Computed values

MoCu5 in P4/mmm, No. 123, (110) face, 9.0 Å thin film | r2SCAN (remark: doubtful) | density of states within about 0.2 eV of the Fermi energy: 0.459 states/eV per atom
Nb8Ni in I4/mmm, (100) surface, 9.6 Å film | HSE06 | density of states within about 0.2 eV of the Fermi energy: 0.773 states/eV per atom
PtNiGe2 in P21/m, (010) surface, 7.2 Å film | PBEsol | density of states within about 0.2 eV of the Fermi energy: 0.504 states/eV per atom
HfZrBiSb in P-3m1, No. 164 | HSE06 | density of states within about 0.2 eV of the Fermi energy: 0.279 states/eV per atom
Nb3CN2 in P21, No. 4, (010) face, 15.6 Å thin film | vdW-DF-cx | density of states within about 0.2 eV of the Fermi energy: 0.364 states/eV per atom
Sc3Rh2In3 in P-62m, No. 189, (10-10) face, 12.8 Å thin film | r2SCAN (remark: doubtful) | density of states within about 0.2 eV of the Fermi energy: 0.591 states/eV per atom
VMo3 in Fm-3m, (110) surface, 8.7 Å film | PBEsol (remark: doubtful) | density of states within about 0.2 eV of the Fermi energy: 0.794 states/eV per atom
Ta2NbCo9 in R-3m, No. 166, (0001) face, 6.2 Å thin film | r2SCAN | density of states within about 0.2 eV of the Fermi energy: 0.759 states/eV per atom | near-E_F spin polarization: -31.56 % | largest local magnetic moment (spin contribution): 1.333 μ_B